Computed values

compound  symmetry  system  method  result
MgCdZnO3  #156  (11-20)-oriented surface, 10.1 Å thick layer  HSE06@PBE  E_vac − E_CBM 4.32 eV
Hf2Au  #139  (1 1 0)-oriented surface, 9.1 Å thick layer  DFT (PBEsol)  surface energy γ 2.12 J m-2
Ca2N  #166  (10-11)-oriented surface, 9.1 Å thick layer  MACE-MPA-0 (machine-learned potential)  surface energy γ 0.61 J m-2
SnCdSeTe  R3m  neutral Se vacancy, 28-atom cell, from the pure elements  r2SCAN meta-GGA  formation energy 2.19 eV